Computed values

With HSE06 on r2SCAN geometries, we obtain for an O atom (bonded to 2 In and 2 Zn; 2.84 Å from the defect) at an O vacancy (charge 0; the missing O was bonded to 2 In and 2 Zn; nearest metals In at 1.5 Å, Zn at 1.9 Å, Zn at 2.4 Å, In at 2.5 Å and Zn at 2.9 Å) in amorphous In-Zn oxide (In:Zn = 1:2) (remark: such values missed their lab check; a learned potential made the glass; includes a lasting rearrangement of the glass) a quadrupole coupling C_Q of ¹⁷O of -2.50 MHz.
Calculations on an O atom (bonded to 1 In, 1 Ga and 1 Zn; 3.92 Å from the defect) at an O vacancy holding two H (charge 0; as two H on metals; the missing O was bonded to 2 In, 1 Ga and 1 Zn; nearest metals Zn at 2.1 Å, In at 2.2 Å, Ga at 2.3 Å, In at 2.4 Å and In at 3.3 Å) in a-InGaZnO (In:Ga:Zn = 1:2:1) with HSE06 on r2SCAN geometries (remark: such values missed their lab check; a learned potential made the glass) yield a quadrupole coupling C_Q of ¹⁷O of 3.94 MHz.
With LAK on r2SCAN geometries, we obtain for an O atom (bonded to 2 Ga and 1 Zn; 3.92 Å from the defect) at an O vacancy holding two H (charge 0; as two H on metals; the missing O was bonded to 2 Ga and 1 Zn; nearest metals Ga at 1.7 Å, Ga at 1.9 Å, Zn at 2.0 Å, Zn at 3.0 Å and Ga at 3.1 Å) in a-GaZnO (Ga:Zn = 2:1) (remark: such values missed their lab check; a learned potential made the glass) a quadrupole coupling C_Q of ¹⁷O of 3.11 MHz.
Calculations on an O atom (bonded to 1 In and 2 Ga; 3.62 Å from the defect) at an O vacancy (charge +2; the missing O was bonded to 2 Ga; nearest metals Ga at 2.7 Å, Ga at 2.7 Å, Ga at 2.9 Å, Ga at 2.9 Å and Ga at 3.4 Å) in amorphous In-Ga oxide (In:Ga = 1:5) with LAK on r2SCAN geometries (remark: such values missed their lab check; a learned potential made the glass; includes a lasting rearrangement of the glass) yield a quadrupole coupling C_Q of ¹⁷O of 5.65 MHz.
Calculations on an O atom (bonded to 2 Ga; 3.30 Å from the defect) at an O vacancy holding one H (charge -1; as H on metal; the missing O was bonded to 2 In, 1 Ga and 1 Zn; nearest metals In at 1.7 Å, Zn at 2.2 Å, Ga at 2.3 Å, In at 3.1 Å and Ga at 3.4 Å) in a-InGaZnO (In:Ga:Zn = 2:3:1) with HSE06 on r2SCAN geometries (remark: such values missed their lab check; a learned potential made the glass; it may ionize in a larger cell; metals trap two of the electrons, and in HSE06 such forms are almost never as stable as charge +1) yield a quadrupole coupling C_Q of ¹⁷O of -5.56 MHz.
Calculations on an O atom (bonded to 2 Ga; 3.53 Å from the defect) at an O vacancy holding one H (charge +1; as H on metal; the missing O was bonded to 2 In and 1 Ga; nearest metals Ga at 1.7 Å, In at 2.1 Å, In at 2.3 Å, Ga at 3.4 Å and Ga at 3.5 Å) in amorphous In-Ga oxide (In:Ga = 1:2) with HSE06 on r2SCAN geometries (remark: such values missed their lab check; a learned potential made the glass; the sign means little, as η is near 1) yield a quadrupole coupling C_Q of ¹⁷O of -5.24 MHz.
With r2SCAN, we obtain for an O atom (bonded to 3 In; 3.33 Å from the defect) at interstitial H (charge +1; as a hydroxyl; nearest metals In at 2.4 Å, In at 2.7 Å, In at 2.7 Å, In at 2.8 Å and In at 2.8 Å) in amorphous form of In₂O₃ (remark: such values missed their lab check; a learned potential made the glass) a quadrupole coupling C_Q of ¹⁷O of 4.51 MHz and a field-gradient asymmetry η of 0.71.
With LAK on r2SCAN geometries, we obtain for an O atom (bonded to 3 In and 1 Zn; 3.14 Å from the defect) at interstitial H (charge +1; as a hydroxyl; nearest metals In at 2.6 Å, In at 2.7 Å, In at 3.0 Å, In at 3.1 Å and In at 3.1 Å) in a-InZnO (In:Zn = 2:1) (remark: such values missed their lab check; a learned potential made the glass; includes a lasting rearrangement of the glass; the sign means little, as η is near 1) a quadrupole coupling C_Q of ¹⁷O of -1.92 MHz.
With r2SCAN, we obtain for an O atom (bonded to 2 Ga and 1 Zn; 3.56 Å from the defect) at interstitial H (charge -1; as a hydroxyl; nearest metals Ga at 2.4 Å, Ga at 2.5 Å, Ga at 2.6 Å, Ga at 3.0 Å and In at 3.1 Å) in a-InGaZnO (In:Ga:Zn = 1:4:1) (remark: such values missed their lab check; a learned potential made the glass; metals trap two of the electrons, and in HSE06 such forms are almost never as stable as charge +1) a quadrupole coupling C_Q of ¹⁷O of 4.68 MHz and a field-gradient asymmetry η of 0.44.
With HSE06 on r2SCAN geometries, we obtain for an O atom (bonded to 3 Ga; 2.90 Å from the defect) at interstitial H (charge -1; as H on metal; nearest metals Ga at 1.5 Å, Zn at 2.0 Å, Ga at 3.0 Å, Ga at 3.3 Å and Ga at 3.3 Å) in amorphous Ga-Zn oxide (Ga:Zn = 5:1) (remark: such values missed their lab check; a learned potential made the glass; usually not the lowest form at this charge; includes a lasting rearrangement of the glass) a quadrupole coupling C_Q of ¹⁷O of 6.51 MHz.
Calculations on an O atom (bonded to 1 In, 2 Ga and 1 Zn; 3.80 Å from the defect) at an O vacancy (charge +2; the missing O was bonded to 1 In and 1 Ga; nearest metals In at 2.3 Å, Zn at 2.9 Å, Ga at 3.1 Å, In at 3.2 Å and In at 3.3 Å) in amorphous InGaZnO₄ cooled from the melt at 3 K/ps with LAK on r2SCAN geometries (remark: such values missed their lab check; a learned potential made the glass; includes a lasting rearrangement of the glass) yield a quadrupole coupling C_Q of ¹⁷O of -1.79 MHz.
With HSE06 on r2SCAN geometries, we obtain for an O atom (bonded to 1 Ga and 3 Zn; 3.66 Å from the defect) at interstitial H (charge -1; as a hydroxyl; nearest metals Zn at 2.5 Å, Zn at 2.6 Å, Zn at 2.7 Å, Zn at 2.8 Å and Zn at 2.9 Å) in amorphous Ga-Zn oxide (Ga:Zn = 1:5) (remark: such values missed their lab check; a learned potential made the glass; metals trap two of the electrons, and in HSE06 such forms are almost never as stable as charge +1; includes a lasting rearrangement of the glass; the sign means little, as η is near 1) a quadrupole coupling C_Q of ¹⁷O of 3.39 MHz.
Calculations on an O atom (bonded to 2 In and 1 Ga at 1.80 to 2.31 Å) in amorphous In-Ga-Zn oxide (In:Ga:Zn = 4:1:1) (defect-free, quenched sample 6) with LAK on r2SCAN geometries (remark: such values missed their lab check; a learned potential made the glass) yield a quadrupole coupling C_Q of ¹⁷O of 1.93 MHz.
With r2SCAN, we obtain for an O atom (bonded to 3 In; to 3 In and 1 Ga without the defect; 3.76 Å from the defect) at an O vacancy (charge +2; the missing O was bonded to 3 In and 1 Ga; nearest metals In at 2.2 Å, In at 2.3 Å, Ga at 2.4 Å, In at 2.5 Å and In at 3.3 Å) in a-InGaZnO (In:Ga:Zn = 2:1:1) (remark: such values missed their lab check; a learned potential made the glass) a quadrupole coupling C_Q of ¹⁷O of 5.25 MHz and a field-gradient asymmetry η of 0.41.
With LAK on r2SCAN geometries, we obtain for an O atom (bonded to 4 In; 3.61 Å from the defect) at interstitial H (charge +1; as a hydroxyl; nearest metals Ga at 2.4 Å, Ga at 2.4 Å, Ga at 2.4 Å, In at 2.8 Å and In at 2.9 Å) in a-InGaO (In:Ga = 2:1) (remark: such values missed their lab check; a learned potential made the glass; the sign means little, as η is near 1) a quadrupole coupling C_Q of ¹⁷O of 1.98 MHz.
With r2SCAN with semicore states, we obtain for an O atom (bonded to 3 In and 1 Zn at 1.94 to 2.44 Å) in a-InGaZnO (In:Ga:Zn = 2:1:3) (pristine structure from quench run 7) (remark: such values missed their lab check; a learned potential made the glass) a quadrupole coupling C_Q of ¹⁷O of 4.24 MHz.